DFT results

## cubic yttrium oxide, N on the O site, charge 0, spin 1/2, about C1 symmetry, nucleus: Y with 5 O at 2.26 to 2.32 Å and 1 N at 2.29 Å, 2.29 Å from the atom with the most spin
DD-PBE0 on HSE06 geometries results
remark: the isotropic part lacks core polarization
isotropic ⁸⁹Y hyperfine coupling a: 8.19 MHz
axial ⁸⁹Y hyperfine coupling b (A∥ = a + 2b): -0.22 MHz